At the HSE06 level, the vacancy-S pair (V_Hf–S_O) in monoclinic hafnium(IV) oxide (P2_1/c, no. 14) (charge -1, spin 1/2, on the O site with 3 Hf at a mean 2.08 Å, about C1 symmetry, nucleus: Hf with 7 O at 1.98 to 2.24 Å, 3.82 Å from the atom with the most spin) (remark: this charge is never the stable one; the isotropic part lacks core polarization) shows a ¹⁷⁷Hf A-tensor eigenvalue of smallest magnitude of -0.39 MHz, a ¹⁷⁷Hf A-tensor eigenvalue of intermediate magnitude of -2.52 MHz and a ¹⁷⁷Hf HFC principal value A_ii (greatest in magnitude) of -2.88 MHz.